Calculated properties

We ran PBEsol on a Si substitutional on B (SiB) in CdB2GeO6 (R-3, no. 148) (1 out of 8) and found that its substitution energy is 1.76 eV. When a Sb substitutional on P (SbP) in AgCu2PS4 (Pmn2_1, no. 31) (1 out of 4) is calculated with r2SCAN+D3(BJ), the substitution energy is 0.92 eV. When a Mo substitutional on Nb (MoNb) (site 5 of 7) in Nb13Pd3 (Amm2, no. 38) (1 out of 26) is calculated with r2SCAN+rVV10, the substitution energy is 0.20 eV. When a Ca substitutional on Sc (CaSc) in CrB-type ScSi (1 out of 14) is calculated with PBEsol, the substitution energy is 1.20 eV. When a Sn substitutional on In (SnIn) (next to 2 As and 2 P) in InGa3P2As2 (Pmm2, no. 25) (1 out of 4) is calculated with MACE-MPA-0 (machine-learned potential), the substitution energy is 0.59 eV. When a Br substitutional on S (BrS) (site 2 of 3) in γ-Li3PS4 (1 out of 16) is calculated with rMS-RPBEl (remark: doubtful: it includes the strain energy of another functional's geometry), the substitution energy is 0.61 eV. We ran r²SCAN on a W substitutional on Hf (WHf) (4-fold site) in Hf3NbCN2 (I4mm, no. 107) (1 out of 15) and found that its substitution energy is 1.76 eV. When a Cr substitutional on Al (CrAl) in Ti3Al (P6_3/mmc, no. 194) (1 out of 6) is calculated with LDA (remark: doubtful), the substitution energy is 2.24 eV. We ran MS-B86bl on Rh substituting for Ir in IrPt (P4/nmm) (1 in 16) (remark: doubtful: it includes the strain energy of another functional's geometry) and found that its substitution energy is -0.17 eV. When Ru substituting for W in hexagonal WC (P-6m2) (1 in 18) is calculated with PBEsol, the substitution energy is 1.24 eV. When a Hf substitutional on Zr (HfZr) (8-fold site) in Zr5CuSb3 (P6_3/mcm, no. 193) (1 out of 20) is calculated with PET-MAD-S 1.6 (machine-learned potential), the substitution energy is 0.42 eV. When an O substitutional on Si (OSi) in C40 MoSi2 (1 out of 18) is calculated with PBEsol, the substitution energy is 1.32 eV. We ran HSE06 on a Hf substitutional on Cr (HfCr) in C11b Cr2Al (I4/mmm, no. 139) (1 out of 18) and found that its substitution energy is 0.52 eV. When an As substitutional on Ru (AsRu) in Ru2Al3 (I4/mmm, no. 139) (1 out of 10) is calculated with PET-OMat-S (machine-learned potential), the substitution energy is 2.14 eV. When a Nb substitutional on Ti (NbTi) (next to 12 Ti) in Ti4Zn (I4/mmm, no. 139) (1 out of 20) is calculated with OFR2 (remark: doubtful: it includes the strain energy of another functional's geometry), the substitution energy is 0.12 eV. When Sb substituting for Bi in Ti4SnBiN2 (P-6m2) (1 in 4) is calculated with r²SCAN, the substitution energy is -0.71 eV.